Calculated properties

Calculations on Nb4 Sn1 in Cmmm with r²SCAN yield a crystal density of 8.68 g cm⁻³, a formation energy ΔE_cp relative to the most competing phases of 58 meV per atom, a cohesion energy of 5.89 eV per atom and a total DOS at the Fermi energy of 0.93 per eV per atom.